Sn<sub>7</sub>Co<sub>3</sub> (Im-3m), (100) facet, non-spin-polarized by r²SCAN -> surface energy 0.54 J/m2
Bi<sub>3</sub>Sr<sub>5</sub> (P6<sub>3</sub>/mcm), (10-12) facet by r2SCAN+rVV10 -> surface energy 0.63 J/m2